At the ωB97M-V//ωB97X-D3(BJ) level, the fragmentation pathway [SbClBr2]⁺ → SbBr2 + [Cl]⁺ (gas phase) (remark: not checked against measurements) shows a ΔE of dissociation at 0 K of 6.30 eV.

According to ωB97M-V//ωB97X-D3(BJ), the gas-phase dissociation ZnMe(tBu)⁻ → Zn(tBu) + CH3⁻ (remark: not checked against measurements; more diffuse functions might bind the anion more; the ion is at best metastable) has a ΔE of dissociation at 0 K of 2.53 eV.

According to ωB97M-V//ωB97X-D3(BJ), the gas-phase dissociation SbCl2(SMe)⁺ → SbCl2⁺ + SMe (remark: not checked against measurements) has a ΔE of dissociation at 0 K of 1.82 eV.

At the ωB97M-V//ωB97X-D3(BJ) level, the gas-phase dissociation InMe3(py)⁺ → InMe3⁺ + pyridine (py: pyridine) (remark: not checked against measurements) shows a ΔE of dissociation at 0 K of 1.62 eV.

At the ωB97M-V//ωB97X-D3(BJ) level, removal of one neutral bromine atom from gaseous SrBr2⁻ to leave SrBr⁻ (remark: not checked against measurements) shows a ΔE of dissociation at 0 K of 4.15 eV.

According to ωB97M-V//ωB97X-D3(BJ), the gas-phase dissociation ZnMe(SiMe3)⁻ → Zn(SiMe3)⁻ + CH3 (remark: not checked against measurements; the ion is at best metastable) has a ΔE of dissociation at 0 K of 1.85 eV.

At the ωB97M-V//ωB97X-D3(BJ) level, the gas-phase dissociation BCl3(NCMe)⁻ → BCl2(NCMe)⁻ + Cl (NCMe: acetonitrile) (remark: not checked against measurements) shows a ΔE of dissociation at 0 K of 3.40 eV.

At the ωB97M-V//ωB97X-D3(BJ) level, the gas-phase dissociation ZrF4(thf)⁻ → ZrF3(thf) + F⁻ (thf: tetrahydrofuran) (remark: not checked against measurements; the ion is at best metastable; a dipole-bound anion wouldn't show in this basis) shows a ΔE of dissociation at 0 K of 3.30 eV.

At the ωB97M-V//ωB97X-D3(BJ) level, cleavage of free SiCl2(OH2)⁺ into SiCl2 and H2O with the charge remaining on SiCl2 (remark: not checked against measurements) shows a ΔE of dissociation at 0 K of 1.83 eV.

According to ωB97M-V//ωB97X-D3(BJ), the unimolecular decomposition Co(NH2)2⁻ → NH2 + Co(NH2)⁻ in vacuum (remark: not checked against measurements) has a ΔE of dissociation at 0 K of 3.59 eV.

At the ωB97M-V//ωB97X-D3(BJ) level, the gas-phase dissociation SiMe2(NH2)2⁺ → SiMe2(NH2)⁺ + NH2 (remark: not checked against measurements) shows a ΔE of dissociation at 0 K of 1.81 eV.

According to ωB97M-V//ωB97X-D3(BJ), the gas-phase dissociation Hf(SiMe3)(OMe)3⁺ → Hf(SiMe3)(OMe)2⁺ + OCH3 (remark: not checked against measurements) has a ΔE of dissociation at 0 K of 4.06 eV.

According to ωB97M-V//ωB97X-D3(BJ), the gas-phase dissociation PtHMe3⁺ → PtHMe2 + CH3⁺ (remark: not checked against measurements) has a ΔE of dissociation at 0 K of 3.75 eV.

At the ωB97M-V//ωB97X-D3(BJ) level, the gas-phase dissociation ZnCpCl⁺ (rearranged) → ZnCp + Cl⁺ (remark: not checked against measurements) shows a ΔE of dissociation at 0 K of 8.83 eV.

According to ωB97M-V//ωB97X-D3(BJ), removal of one neutral fluorine atom from gaseous MoH2F4⁻ to leave MoH2F3⁻ (remark: not checked against measurements) has a ΔE of dissociation at 0 K of 4.77 eV.

According to ωB97M-V//ωB97X-D3(BJ), the gas-phase dissociation RuCp(dmpd)⁻ (rearranged) → Ru(dmpd) + Cp⁻ (dmpd: 2,4-dimethylpentadienyl) (remark: not checked against measurements; the ion is at best metastable) has a ΔE of dissociation at 0 K of 3.07 eV.